Simulation summary

Compound, Symmetry, Case, Theory, Remark, Result
removal of a neutral OH fragment from Ca(OH)₂⁺ in vacuum to leave Ca(OH)⁺, -, -, ωB97M-V//ωB97X-D3(BJ), not checked against measurements, E_diss at 0 K 1.16 eV
bare Pt(111), -, "ordered monolayer of the thiol C12H10S (R-SH → RS* + ½ H2, R = biphenyl-4-yl), 5 molecules per nm², 2 per cell", optB88-vdW on rev-vdW-DF2 geometries, not checked against measurements; noisy by about 0.05 eV, Φ_bare 6.00 eV
c-Si, -, "Al-Zn pair (Al(Si)–Zn(Si)), charge 0, spin 1/2, about Cs symmetry, nucleus: Zn with 3 Si at 2.32 to 2.39 Å and 1 Al at 2.88 Å, part of the defect, 2.39 Å from the atom with the most spin", HSE06 hybrid DFT, the cell is far too small for this state, ⁶⁷Zn quadrupolar coupling constant C_Q 57.8 MHz; asymmetry parameter of the electric-field-gradient (EFG) tensor 0.58; net spin within the atom's Voronoi cell 0.088 electrons; site-projected net spin of s character (PAW sphere) -0.002 electrons; PAW-sphere p spin population of the atom 0.047 electrons; N_d↑ − N_d↓ in the atom's PAW sphere 0.006 electrons
otherwise H-covered Ge(001)-2×1, -, "reaction Ga(CH3)2* + H* → GaCH3* + CH4(g) (elimination from an adsorbed fragment; the group's CH3 leaves with the other site's H) at neighbouring atoms of two dimers in one row (Ge-Ga(CH3)2 and Ge-H), 2.56 nm² cell", transition-state theory on HSE06-D3(BJ)//r2SCAN+rVV10, not checked against measurements, "log k (base 10, s⁻¹), 300 °C -1.8; log k (base 10, s⁻¹), 400 °C 0.4; log k (base 10, s⁻¹), 500 °C 2.0"
a-InGaO (In:Ga = 1:1), -, "O atom (bonded to 3 Ga; 2.65 Å from the defect) at an O vacancy holding one H (charge +1; as H on metal; the missing O was bonded to 2 In and 2 Ga; nearest metals In at 2.2 Å, Ga at 2.4 Å, Ga at 2.4 Å, In at 2.8 Å and Ga at 3.4 Å)", r2SCAN meta-GGA, such values missed their lab check; a learned potential made the glass, nuclear quadrupole coupling constant C_Q of ¹⁷O 4.25 MHz; EFG tensor asymmetry 0.60
O vacancy near an interface of the HfO₂/SiO₂/Si(001) stack, -, "0.7 Å into the amorphous SiO2 from interface 1, the upper (001) face of Si against SiO2, total charge 0, reaction: Si-Si + HF → Si-F + H-Si", HSE06 hybrid DFT, one path at one site in one model; an end point may not be fully relaxed; the path dips below its start; the reactants have a lower arrangement; not checked against measurements, E_IS relative to neutral site + HF(g) -0.08 eV
OH-terminated α-cristobalite SiO₂(101) bearing 4.9 single Si–OH groups per square nanometer, -, "O atom (in CH2O; bonded to C, and to Si of the surface) of reacted HCHO (turned into CH3O2 (with OH from the slab, on Si)), coverage 0.61 per nm²", r2SCAN ΔSCF on r2SCAN+rVV10 geometries, not checked against measurements; other products may be lower, ΔBE(O 1s) vs. O bonded to C in HCHO(g) -1.34 eV; initial-state O 1s chemical shift referenced to C-bonded O in the free HCHO molecule 0.17 eV; final-state contribution to the O 1s core-level shift relative to O bonded to C in gas-phase HCHO -1.51 eV
amorphous-phase InGaZnO₄, -, "O atom (bonded to 3 Ga and 1 Zn; 3.10 Å from the defect) at an O vacancy holding two H (charge 0; as two H on metals; the missing O was bonded to 2 In, 1 Ga and 1 Zn; nearest metals Ga at 2.1 Å, In at 2.2 Å, Zn at 2.3 Å, In at 2.5 Å and Zn at 3.2 Å)", HSE06 on r2SCAN geometries, such values missed their lab check; a learned potential made the glass, nuclear quadrupole coupling constant C_Q of ¹⁷O 2.20 MHz
clean W(110), -, "reaction Hf(MeCp)2Me(OMe) → Hf(MeCp)2(OMe)* + Me* (Hf(MeCp)2Me(OMe) = methoxo(methyl)bis(methylcyclopentadienyl)hafnium), 1.13 nm² cell", RPBE//r2SCAN+rVV10, r2SCAN+rVV10 missed its lab check on barriers; a lower path may exist; crowded by its periodic images; the saddle may be that of another motion, ΔE_TS (vs. separated reactants) 0.45 eV
clean C54-TiSi₂(001), -, "reaction [C4H9S]* + Hf(NMe2)4 → NMe2* + [C4H9S]Hf(NMe2)3 (Hf(NMe2)4 = tetrakis(dimethylamido)hafnium) at a full inhibitor layer of butanethiol (bound by BuSH → C4H9S* + H*; 5.1 per nm²), 1.57 nm² cell, gas at 10 Pa", transition-state theory on rev-vdW-DF2//r2SCAN+rVV10, "not checked against measurements; from a constrained structure, not a true saddle; the final products' energy is unknown; the slab has a lower form; with estimated vibrations", "log10 of the site-normalised net rate (s⁻¹) at 150 °C, parallel reactions not considered -58.3; log10 of the site-normalised net rate (s⁻¹) at 250 °C, parallel reactions not considered -48.5; log10 of the site-normalised net rate (s⁻¹) at 350 °C, parallel reactions not considered -41.9"
clean Ru(0001), -, "reaction [C4H9S]* + HfI4 → I* + [C4H9S]HfI3 at a full inhibitor layer of butanethiol (bound by BuSH → C4H9S* + ½ H2; 5.7 per nm²), 1.57 nm² cell", rev-vdW-DF2//r2SCAN+rVV10, not checked against measurements, adsorbed-product state energy with respect to the isolated reactants -0.36 eV
"Mo(110)-(2×1)-O (0.5 ML, threefold hollow sites) after adsorption of 21.5 F atoms/nm²", -, "removal of one surface atom as MoO2F2(g), 1.12 nm² cell", rev-vdW-DF2//r2SCAN+rVV10, "not checked against measurements; a rebuilt layer, which a real surface needn't reach; an upper bound", "ΔE_rem (minimum over sites found, any ligands supplied by the surface) 4.70 eV"
amorphous HfO2 with 6.7 OH per nm², -, "RuO4 adsorbed, 1.19 nm² cell", transition-state theory on r2SCAN+rVV10, not checked against measurements; a structure isn't fully relaxed; one patch of a glass that a learned potential made, "activation energy for molecular desorption from the Arrhenius equation at 250 °C 0.80 eV; log10 A (s⁻¹), molecular desorption, 250 °C 15.8; log10(k_des/s⁻¹) for molecular desorption at 150 °C 6.2; log10(k_des/s⁻¹) for molecular desorption at 250 °C 8.1; log10(k_des/s⁻¹) for molecular desorption at 350 °C 9.3; log10(k_des/s⁻¹) for molecular desorption at 450 °C 10.2"
β-Si₃N₄, "P6₃/m, hexagonal", "Sb incorporated on the N sublattice (Sb(N)), in its lowest form at each charge", r2SCAN meta-GGA, not checked against measurements, "relaxation volume of the defect with charge -2, electron chemical potential at the VBM 15.1 Å^3; relaxation volume in charge state -2 with the Fermi level at the conduction band minimum 10.5 Å^3; rate of change of the formation energy with equibiaxial tensile strain in (001), charge -2, Fermi level at the top of the valence band -221 meV/%; lowest slope of formation energy vs. tensile strain among defect orientations, uniaxial stress along [100], charge -2, Fermi level at the valence band maximum -164 meV/%; upper limit over orientations of the formation energy vs. tensile strain slope, uniaxial stress along [100], charge -2, Fermi energy at the valence band edge 67 meV/%"
Rh, "Fm-3m, cubic", "under a constant hydrostatic tension of 2 GPa, in tension along [111], other stresses relaxed, stress and strain counted from the hydrostatic state", GGA-PBEsol, -, true tensile stress at 1% strain 4.86 GPa; true tensile stress at 2.5% strain 11.5 GPa; true tensile stress at 5% strain 20.8 GPa; true tensile stress at 7.5% strain 28.1 GPa
"aqueous Si–O bond cleavage by H2O, assisted by HF, in the low-k organosilicate model cluster Si(CH₃)(OH)₂-OSiH₃", -, "3 further explicit waters, etchant at 1 mol/L, direct path with no adduct", ωB97M-V/SMD//B3LYP-D4, this method missed its lab check, "Gibbs energy of activation at 25 °C taken as the largest increase from the reactants or any preceding minimum 96.3 kJ mol⁻¹; per-bond log10 TST rate (rate in s⁻¹) for 1 M etchant at T = 25 °C -4.1; log10 of the bimolecular Eyring rate constant per bond (L mol⁻¹ s⁻¹, 25 °C, dilute limit) -4.1"
polar orthorhombic (Pca21) Hf₀.₅Zr₀.₅O₂ with Fe on 12.5% of the cation sites and compensating vacancies on 3.12% of the O sites, -, "stress-free, one quasi-random Hf14Zr14Fe4O62 cell", HSE06 hybrid DFT, not checked against measurements, ε_∞ (mean) 4.58
gas-phase reaction Mo(NH2)4 → Mo(NH2)3 + NH2, -, -, PBE0-D3(BJ), not checked against measurements, bond dissociation enthalpy (BDE) at 298 K 281.5 kJ mol⁻¹; ΔS_rxn at 298 K and 1 bar 184 J/(mol K)
the third transition state in the aqueous cleavage of the Ge-Sn bond of Ge(OH)3-SnH3 (a cluster model of GeSn) by water, -, "3 further explicit waters, in pure water, associative path; at this point: H transfer", B3LYP-D4/C-PCM, -, germanium–tin separation along the bond to the leaving group 4.294 Å; imaginary-mode frequency ν_i (magnitude) 1281 cm⁻¹
fully H-covered 4H-SiC(0001) (one adatom on each surface Si site), -, "Xe atom (no bond to the surface) of reacted XeF2 (split into Xe (with no bond to the surface), HF (with H from the slab, with no bond to the surface) and F (on Si)), coverage 1.02 per nm²", HSE06 ΔSCF on r2SCAN+rVV10 geometries, not checked against measurements; other products may be lower, Xe 3d5/2 binding energy shift relative to Xe bonded to 2 F in gas-phase XeF₂ -4.70 eV
bare TiN(100) slab, -, "reaction WCl5 → WCl4* + Cl* at a full inhibitor layer of acetic acid (bound by AcOH → C2H3O2* + ½ H2; 5.6 per nm²), 1.78 nm² cell", r2SCAN+rVV10, -, TS bond length of the reacting W–Cl pair 4.68 Å; TS bond length of the reacting Cl–Ti pair 3.03 Å
a-In–Ga–Zn–O with cation ratio In:Ga:Zn = 2:1:2, -, metal with a share of the trapped electrons at interstitial H (charge -1; with two electrons trapped on metals), r2SCAN ΔSCF, "not checked against measurements; a learned potential made the glass; without the cell's charged background, about 0.2 eV higher per unit of positive charge; most sites may ionize in a larger cell; some sites aren't minima in HSE06; most sites include a lasting rearrangement of the glass; most sites are probably less stable than at charge +1", In 3d core-level shift (CLS) averaged over 19 In sites and referenced to the mean In binding energy in the defect-free film -0.48 eV; lowest In 3d binding energy shift among 19 In sites with respect to the In average in the defect-free film -0.89 eV; In 3d BE shift vs. the defect-free film's In mean (highest of 19 sites occupied by In) -0.09 eV; In 3d core-level shift (CLS) averaged over the 10 sites with 4 O as bonded neighbours and referenced to the mean In binding energy in the defect-free film -0.56 eV; In 3d core-level shift (CLS) averaged over the 8 sites with 5 O as bonded neighbours and referenced to the mean In binding energy in the defect-free film -0.37 eV
NiSi, "Pnma, orthorhombic", "unsupported Ø 0.57 nm nanowire with [001] axial orientation, made, 12 atoms per repeat, as Ni6Si6", r2SCAN meta-GGA, "partly reconstructed from the ideal cut; magnetic here, unlike the bulk, perhaps spuriously; functionals differ widely on its moments; its moments gain little, and may vanish with more k-points", Fermi-level DOS per atom 0.567 states/(eV atom)
the gas-phase abstraction BBr3 + H → BBr2 + HBr, -, -, transition-state theory with Eckart tunneling on r2SCAN-D4//ωB97X-D3(BJ), -, log10 k_HPL at 100 °C (k in cm³/molecule/s) -16.2; log10 k_HPL at 200 °C (k in cm³/molecule/s) -14.9; log10 k_HPL at 300 °C (k in cm³/molecule/s) -14.1; log10 k_HPL at 400 °C (k in cm³/molecule/s) -13.5
gas-phase negative ion formation via e⁻ + MoH₂Cl₄ → MoH₂Cl₃ + Cl⁻, -, -, ωB97M-V//ωB97X-D3(BJ), not checked against measurements; the neutral has a lower form, thermodynamic threshold energy at 0 K -1.86 eV
a-InZnO (In:Zn = 2:1), -, "12 non-hydroxyl O atoms (those within 4 Å of the defect) at interstitial H (charge +1; as a hydroxyl; nearest metals Zn at 2.4 Å, In at 2.7 Å, In at 2.7 Å, Zn at 2.8 Å and In at 2.9 Å)", r2SCAN meta-GGA, "not checked against measurements; a learned potential made the glass; includes a lasting rearrangement of the glass; without the cell's charged background, about 0.2 eV higher per unit of positive charge", "mean O 1s binding energy shift in the initial-state approximation, relative to the same atoms without the defect 0.00 eV"
gas-phase reaction Si(CH3)3(OCH3) + Si(OH)(NH2)3 → Si(CH3)3(OSi(NH2)3) + CH3OH, -, second reactant: a molecular model of a silanol on nitride; surface modeled: silicon nitride, ωB97X-D3(BJ), -, r(Si–O) of the reacting bond in the first reactant 1.66 Å; BO_Mayer(Si–O) of the reacting bond in reactant 1 1.12; Si partial charge in the first reactant (Hirshfeld scheme) 0.43 e; separation between the H and O atoms of the second reactant's reacting bond 0.96 Å; Mayer bond order (MBO) of the reactive H–O bond in the second reactant 0.94
amorphous In-Zn oxide (In:Zn = 1:2), -, "In atom (bonded to 5 O; to 6 O without the defect; 3.17 Å from the defect) at an O vacancy holding one H (charge +1; as H on metal; the missing O was bonded to 3 In and 1 Zn; nearest metals Zn at 2.1 Å, In at 2.1 Å, In at 2.6 Å, In at 3.1 Å and In at 3.2 Å)", LAK on r2SCAN geometries, "such values missed their lab check, which had only other elements; a learned potential made the glass", C_Q (e²qQ/h) of ¹¹⁵In 260 MHz
ferroelectric Pca2_1 Hf₀.₅Zr₀.₅O₂(111) film sandwiched between Ru(0001) electrodes under short-circuit conditions, -, "6 cation planes thick, ordered alloy, hcp Ru strained to fit the film, abrupt single-domain model, polarization counted from cubic fluorite, with 1/2 O removed and 1/2 F added for each outermost cation at its top interface, at the bottom electrode", TASK on r2SCAN+rVV10 geometries, the same calculation in r2SCAN+rVV10 missed its lab check; includes any change in the interface's bonding, change in the interfacial barrier E_C − E_F on ferroelectric switching (P away from minus toward the electrode) -0.28 eV
2×1-reconstructed silicon (001) surface passivated with hydrogen, -, "reaction GeH3SiH3(g) + H* → SiH3* + GeH4(g) (exchange with a surface group; the two bonds swap partners) at a surface Ge atom next to Ge, 2.36 nm² cell", HSE06-D3(BJ)//r2SCAN+rVV10 with a CCSD(T) cluster correction, not checked against measurements, transition-state energy above the adsorbed reactants 2.57 eV; transition state energy E_TS referenced to the non-interacting reactants 2.09 eV; backward activation energy from the adsorbed product complex 2.69 eV; overall energy barrier including desorption (largest rise from any state to a subsequent one) 2.57 eV
gaseous SeCl4, -, name: selenium tetrachloride, ωB97M-V//ωB97X-D3(BJ), not checked against measurements, vertical IP 10.36 eV; adiabatic IE to a weakly bound cationic complex of fragments 9.64 eV; E(neutral) − E(anion) with both at the neutral equilibrium geometry 2.01 eV; vertical photodetachment energy of the anion 4.83 eV
"freestanding ZrO₂ membrane with (001) faces and 3 cation layers, derived from the tetragonal P42/nmc polymorph", -, "indexed on a 3.6 × 3.6 × 5.2 Å cell, bare", one-shot HSE06 on r2SCAN+rVV10 orbitals and geometries, not checked against measurements, "E_surf (mean of both faces) 1.23 J m⁻²; E_rel (reference: bulk monoclinic P21/c) 755.5 meV per cation; bulk energy difference ΔE, parent phase minus monoclinic (P21/c) phase 96.6 meV per cation"